Task: estimate the r2SCAN result for fcc Cu symmetric tilt Σ5 (310)/[001] GB with Fe solute (area per solute atom of 0.81 nm²) (remark: not checked against measurements).
Answer: free-surface segregation energy from a substitutional site in bulk Cu (negative if bound) (solute at its most stable site on either fracture surface) -0.09 eV

Q: What does r2SCAN give for Ti at the coincidence-site interface formed by joining Cu(111) to Mo(110) (area per solute 1.11 nm², surface cell ratio 10:8, relative rotation 5.3°, residual Mo strain 0.3% / -1.7%) (remark: not checked against measurements; an idealized interface, with no sites tried inside the Mo; the conductor would break within itself first)?
A: The free-surface segregation energy from a substitutional site in bulk Cu (negative if bound) (solute on the Cu fracture surface) is -0.09 eV.

Q: What does r2SCAN+rVV10 give for F at the coincidence interface between Cu(111) and bilayer graphene (one solute per 0.66 nm² of interface, 12:13 surface-cell match, rotation angle 16.1°, graphene under -1.5% and -1.5% in-plane strain) (remark: not checked against measurements; an idealized interface, with no sites tried inside the graphene)?
A: The free-surface segregation energy from a substitutional site in bulk Cu (negative if bound) (solute on the Cu fracture surface) is -2.49 eV.